Calculated properties

Crystal  System  Theory  Remark  Segregation energy relative to a substitutional site in bulk Cu (negative = favorable segregation) [eV]
Co at the Σ13 (320)[001] symmetric tilt grain boundary in fcc Cu  substituting on the most compressed Cu site, one solute atom per 0.69 nm²  DFT-r2SCAN  this method missed its lab check  0.09
Al-segregated Cu(001)/TiN(001) coincidence interface  substituting for Cu 0.8 Å from the interface plane, one solute atom per 0.83 nm², matched at 13:9 surface cells, rotated by 33.7°, TiN strained by 1.5% and 1.5%  DFT-r2SCAN  not checked against measurements; an idealized interface, with no sites tried inside the TiN  -0.15
Al at the coincidence interface of Cu(111) with N-terminated WC-type TaN(0001)  substituting for Cu 2.9 Å from the interface plane, one solute atom per 0.66 nm², matched at 4:3 surface cells, rotated by 30°, TaN strained by -0.6% and -0.6%  DFT-r2SCAN  not checked against measurements; an idealized interface, with no sites tried inside the TaN  0.00
Fe segregant at the coincidence interface between Cu(111) and β-Si3N4(0001)  solute occupying the most open Cu site, one per 0.50 nm², surface cells matched 9:1, rotated by 0°, Si3N4 strained -0.3% and -0.3%  DFT-r2SCAN  not checked against measurements; an idealized interface, with no sites tried inside the Si3N4  0.06